First-principles data

At the r²SCAN level, Cu3AgO4 (space group Pmmm) shows a formation enthalpy of -0.6 eV/atom.
At the HSE06 level, yttrium fluoroselenide (space group P6_3/mmc) (using the YSF cell parameters) shows a calculated direct gap Eg,dir of 3.868 eV.